Simulation summary

Compound  System  Method  Remark  Defect charge stable across the Si bandgap [e]
near-interface V_O at Si(001)/SiO2, interface model 3  0.3 Å into the Si from interface 1  DFT (r2SCAN)  one site in one model; shallow levels aren't counted  0.00
(V_O + Cl) complex near the interface of a HfO2/SiO2 stack on a Si(001) substrate  0.1 Å into the amorphous SiO2 from interface 1, the upper (001) face of Si against SiO2  hybrid DFT (HSE06)  one site in one model; shallow levels aren't counted; the passivant doesn't stay bonded at the defect; its depth differs with its charge  -1